First-principles data

Compound  Symmetry  Case  Theory  Result  measured
CaSc2Ge2  I4/mmm  -  r²SCAN  mass per unit volume 3.88 g/cc; E$_{coh}$ 4.24 eV per atom; density of states at the Fermi level 0.58 per eV per atom  -
Sc2CuGa3  Pmm2  -  r²SCAN  mass per unit volume 5.90 g/cc; energy relative to the most stable decomposition products 31 meV/atom; E$_{coh}$ 4.01 eV per atom; density of states at the Fermi level 0.58 per eV per atom  -
Zr9Ni11  I4  no spin  r²SCAN  mass per unit volume 7.73 g/cc; E$_{coh}$ 5.53 eV per atom; density of states at the Fermi level 0.79 per eV per atom  -
MnSn$_{2}$  I4/mcm  -  r²SCAN  mass per unit volume 7.68 g/cc; energy relative to the most stable decomposition products 49 meV/atom; E$_{coh}$ 3.23 eV per atom; density of states at the Fermi level 0.36 per eV per atom  -
Mn2ZnAs2  P42/nmc  -  r²SCAN+rVV10  mass per unit volume 5.45 g/cc; energy relative to the most stable decomposition products 32 meV/atom; E$_{coh}$ 3.28 eV per atom  -
CoMg$_{2}$Ni$_{3}$  P6$_{3}$/mmc  nonmagnetic calculation  r²SCAN  mass per unit volume 6.21 g/cc; E$_{coh}$ 3.73 eV per atom; density of states at the Fermi level 1.441 per eV per atom  -
CsSi2O3N  I212121  -  r²SCAN+rVV10  mass per unit volume 3.85 g/cc; energy relative to the most stable decomposition products -20 meV/atom; E$_{coh}$ 5.87 eV per atom  -
F$_{5}$FeNi$_{2}$O  Pmn2$_{1}$  -  r²SCAN+U  mass per unit volume 4.73 g/cc; energy relative to the most stable decomposition products 1 meV/atom  -
La$_{7}$Ni$_{3}$  P6$_{3}$mc  -  r²SCAN  mass per unit volume 6.71 g/cc; energy relative to the most stable decomposition products -7 meV/atom; E$_{coh}$ 4.35 eV per atom; density of states at the Fermi level 0.95 per eV per atom  -
Na3OsO4  Cmmm  -  r²SCAN  mass per unit volume 5.82 g/cc; energy relative to the most stable decomposition products 64 meV/atom; E$_{coh}$ 4.37 eV per atom; density of states at the Fermi level 0.44 per eV per atom  -
Li$_{3}$P$_{2}$SbSr$_{3}$  P-62m  -  PBE  mass per unit volume 3.58 g/cc; energy relative to the most stable decomposition products 23 meV/atom; E$_{coh}$ 3.11 eV per atom  -
LaNiPt$_{4}$  P-6m2  -  r²SCAN  mass per unit volume 15.17 g/cc; energy relative to the most stable decomposition products 22 meV/atom; E$_{coh}$ 5.97 eV per atom; density of states at the Fermi level 0.69 per eV per atom  -
K4BeN2  R-3m  -  r²SCAN+rVV10  mass per unit volume 2.21 g/cc; E$_{coh}$ 2.59 eV per atom  -
F$_{6}$TcV  Fm-3m  -  r²SCAN+U  mass per unit volume 3.49 g/cc; energy relative to the most stable decomposition products 15 meV/atom  -
Fe$_{2}$O$_{3}$  Pna2$_{1}$  -  r²SCAN+U  mass per unit volume 4.97 g/cc; energy relative to the most stable decomposition products 34 meV/atom  Fe2O3 (trigonal, R-3c): density 5240 kg/m³ (293 K)
cubic Rb2CrMoF6  Fm-3m, cubic  -  PBE  mass per unit volume 4.24 g/cc; energy relative to the most stable decomposition products 358 meV/atom; E$_{coh}$ 4.09 eV per atom; density of states at the Fermi level 0.10 per eV per atom  -
Al$_{2}$LaRh  Cmcm  -  r²SCAN  mass per unit volume 5.94 g/cc; E$_{coh}$ 4.98 eV per atom; density of states at the Fermi level 0.508 per eV per atom  -
B$_{5}$BeP$_{3}$  P-42m  -  PBE  mass per unit volume 2.87 g/cc; E$_{coh}$ 5.12 eV per atom; density of states at the Fermi level 0.02 per eV per atom  -
half-Heusler GePdTi  -  -  r²SCAN  mass per unit volume 7.28 g/cc; energy relative to the most stable decomposition products 64 meV/atom; E$_{coh}$ 4.89 eV per atom  -
BeNi  Pm-3m  -  r²SCAN  mass per unit volume 6.48 g/cc; E$_{coh}$ 4.69 eV per atom; density of states at the Fermi level 0.45 per eV per atom  density 6.252 g/cm³ (X-ray density)
B$_{2}$Cr  P6$_{3}$/mmc  -  r²SCAN  mass per unit volume 5.76 g/cc; energy relative to the most stable decomposition products 471 meV/atom; E$_{coh}$ 5.17 eV per atom; density of states at the Fermi level 0.46 per eV per atom  B2Cr (P6/mmm): density 5.22 g/cm³ (pycnometry)
Cs$_{2}$F$_{6}$InSc  Fm-3m  -  r²SCAN  mass per unit volume 4.43 g/cc; energy relative to the most stable decomposition products 49 meV/atom; E$_{coh}$ 4.60 eV per atom  -
AuInS$_{2}$  I-42d  -  r²SCAN  mass per unit volume 6.46 g/cc; energy relative to the most stable decomposition products 145 meV/atom; E$_{coh}$ 3.32 eV per atom; density of states at the Fermi level 0.01 per eV per atom  -
Lu5Os3Ir8B2  P-6m2  -  r²SCAN  mass per unit volume 17.36 g/cc; energy relative to the most stable decomposition products 42 meV/atom; E$_{coh}$ 7.12 eV per atom; density of states at the Fermi level 0.73 per eV per atom  -